Simulation summary

With r2SCAN+rVV10 shifted to the HSE06 gap, we obtain for Cs2NaSmBr6 (Fm-3m, no. 225) an onset of direct absorption at 10 per μm of 5.68 eV, a direct absorption at 589 nm of 0.00 per μm and an efficiency of an ideal solar cell 0.5 μm thick by direct absorption of 0.0 %.
With r2SCAN, we obtain for Ca3Ru2Ga9 (Immm, no. 71) an absorption of a small sphere in water (400 to 700 nm) of 14 μm²/μm³ and an absorption of a small sphere in water (700 to 1350 nm) of 6.1 μm²/μm³.